Computed values

1. GaInSbAs (space group Pmm2): TPSS optical reflectance for 589 nm light 39.62 %, real part of the complex refractive index at 589 nm 3.740, extinction coefficient κ (λ = 589 nm) 1.519, real part of the complex refractive index at 193 nm 0.832, extinction coefficient κ (λ = 193 nm) 2.188